First-principles data

We ran r2SCAN on HSE06 geometries on the C$_{\mathrm{O}}$–Si$_{\mathrm{Al}}$ pair in sapphire (Al$_{2}$O$_{3}$) (charge 0, spin 1/2, about C1 symmetry, nucleus: O with 3 Al at 1.88 to 1.98 Å and 1 Si at 1.92 Å, 2.66 Å from the atom with the most spin) (remark: in a test radical the isotropic part was over 25% off the all-electron value) and found that its isotropic ¹⁷O hyperfine coupling a is -11.8 MHz and its axial ¹⁷O hyperfine coupling b (A∥ = a + 2b) is -4.35 MHz.

We ran DD-PBE0 on HSE06 geometries on the La$_{\mathrm{Hf}}$–Mg$_{\mathrm{Hf}}$ pair in orthorhombic HfO$_{2}$ (No. 29) (charge 0, spin 1/2, about C1 symmetry, nucleus: O with 3 Hf at 2.05 to 2.24 Å, 2.48 Å from the atom with the most spin) (remark: the electron may be partly the host's own) and found that its isotropic ¹⁷O hyperfine coupling a is -22.6 MHz, its axial ¹⁷O hyperfine coupling b (A∥ = a + 2b) is -20.8 MHz, its quadrupole coupling eQVzz/h of ¹⁷O is 2.18 MHz and its net spin on the atom (in its Voronoi cell) is 0.122 electrons.